Within DFT (r2SCAN), Cu3Au-type PtNi3 is found to have a net moment of 0.7 μB per atom. Experiment gives it a saturation moment per atom of 0.38 μB (Cu3Au type (L1_2), ordered, annealed, ordered; extrapolated to 0 K).
Pt3Mn4 [R3] (at 5 GPa) was studied in HSE12s (remark: not the ground state), where its net moment equals 2.6 μB per atom.
Au5CoCu4Bi2 [Cm] (on the lattice of Ni5CoCu4Bi2) was studied in DFT (LDA), where its net moment equals 0.1 μB per atom.
CoPd [Pmma] was studied in MS2, where its net moment equals 1.1 μB per atom. Measurements on CoPd (Fm-3m) find a saturation moment per atom of 1.16 μB (extrapolated to 0 K and infinite field, magnetic induction).
Within DFT (PBEsol), Mn7CuO8 [P4/mmm] (on the lattice of Mg7CuO8) is found to have a net moment of 1.8 μB per atom.
Within v2-sregTM, CrFe5Pd2 [I4/mmm] (remark: doubtful) is found to have a net moment of 1.0 μB per atom.
Within DFT (PBEsol), FeBi2 [I4/mcm] (spins up-up-down-down) is found to have a net moment of 0.0 μB per atom.
Cu5Co3PtNi [P4mm] was studied in DFT (LDA), where its net moment equals 0.5 μB per atom.